Simulation summary

| Compound | Symmetry | System | Method | Remark | Result |
|---|---|---|---|---|---|
| tetragonal CuAgHf₂ | P4mm, no. 99 | (110) surface plane, 7.0 Å thick | hybrid DFT (HSE06) | doubtful: it includes the strain energy of another functional's geometry | surface energy 1.85 J/m2 |
| monoclinic TiHf₅N₅ | C2/m, no. 12 | (100) surface plane, 14.1 Å thick | optB88-vdW | - | density of states within about 0.2 eV of the Fermi level 0.453 states/eV per atom |